DFT (PBE) gives the (1 1 1) surface plane of HfRh3 [Pm-3m] (9.1 Å film) an avg. NN distance r_NN of 2.706 Å, a slab thickness between the outermost nuclei of 6.726 Å and a shortest interatomic distance d_min of 2.700 Å. DFT (PBEsol) gives MgHfTiO5 [Amm2] a directional harmonic mean hole mass ⟨1/m_h*⟩⁻¹ of 2.998 m_e. DFT (PBEsol) gives Ru2GaBi [P21] an E_f of 0.1 eV atom⁻¹. DFT-LDA predicts that substitutional gallium on the silicon site (Ga(Si)) (site 4 of 5) in Co4NiSi10 [C2/m] (1 in 30) (remark: doubtful: it includes the strain energy of another functional's geometry) has a substitutional energy of 0.4 eV. r2SCAN meta-GGA gives WMo [Imma] a density of states within about 0.2 eV of the Fermi energy of 0.473 states/eV per atom and a mean carrier speed at the Fermi energy of 7.550 10⁵ m/s. DFT-LDA predicts that substitutional zinc (Zn(Li)) in hcp Li [P63/mmc] (1 in 36) has a density of states within about 0.4 eV of the Fermi energy of 0.432 states/eV per atom. HSE06@PBE gives a sheet of Bi2Sb2Se5S an electron affinity (EA) of 4.9 eV. PBE+D3(BJ) gives SrZrTe6 [Amm2] an E_f of -0.7 eV atom⁻¹.